DFT results

According to r2SCAN with half a core hole, an O atom (of a hydroxyl; neighbours Ga at 1.90 Å (which has 4 O), In at 2.21 Å (6 O); H at 0.976 Å; 0.98 Å from the defect) at interstitial H (charge +1; as a hydroxyl; nearest metals Ga at 2.4 Å, Ga at 2.7 Å, In at 2.8 Å, Ga at 3.1 Å and Ga at 3.4 Å) in a-InGaZnO (In:Ga:Zn = 3:2:1) (1 eV broadening, energy scale calibrated to ZnO's measured peak) (remark: such values missed their lab check; a learned potential made the glass) has a X-ray absorption onset E_onset at the O K edge (0.25 Mb criterion) of 534.26 eV, an absorption-weighted mean photon energy ⟨E⟩ at the O K edge from 528 to 548 eV of 540.12 eV and a position of the only O K-edge absorption peak of 538.9 eV.